formula & symmetry & system & method & E_form [eV per atom] & measured \\
\hline
Hf2(CN2)N2 & #164 & - & r2SCAN & -1.3 & - \\
K2Au3S2I & #166 & - & r2SCAN & -0.8 & - \\
Mg3Al2N4 & #164 & - & HSE06 & -0.9 & - \\
SnO2 & #227 & - & r²SCAN+rVV10 & -1.3 & SnO2 (cassiterite, P42/mnm): formation enthalpy -580.8 kJ/mol (298.15 K) \\
ScNbO4 & #113 & without spin polarization & r2SCAN & -3.3 & - \\
MgMoSeO6 & #18 & - & r²SCAN+rVV10 & -1.9 & - \\
Pd3TeO6 & C2/m & - & r2SCAN & -0.7 & - \\
Cs2Rb4Mn2O5 & #136 & - & r²SCAN+U & -1.5 & - \\
BaCaMgCd6P6 & #149 & - & r2SCAN & -0.6 & - \\
InAlO3 & R3m & - & r2SCAN & -2.5 & - \\
WRhPt & #44 & - & r2SCAN & -0.3 & - \\
RaAs2O6 & #5 & - & r²SCAN+rVV10 & -1.8 & - \\
Ti4Re4H & P4/mmm & - & r2SCAN & -0.4 & - \\
Cs6Ta5ReOCl4F30 & #1 & - & r²SCAN+rVV10 & -3.2 & - \\
Ta4N5 & #87 & - & r²SCAN+rVV10 & -1.3 & - \\
HgIn2S3I2 & #5 & - & r²SCAN+rVV10 & -0.5 & - \\